{"formula": "clean Ru(0001) surface", "case": "Si atom (in C3H7Cl2Si; bonded to C and 2 Cl, and to Ru of the surface) of reacted Si(nPr)Cl3 (split into C3H7Cl2Si (on Ru) and Cl (on Ru)), coverage 0.99 per nm²", "xc": "RPBE ΔSCF on r2SCAN+rVV10 geometries", "remark": "not checked against measurements; other products may be lower", "core-level Si 2p3/2 binding-energy shift (relative to Si bonded to C and 3 Cl in gaseous Si(nPr)Cl3, after adding the adsorbate-free surface's work function) [eV]": -3.05}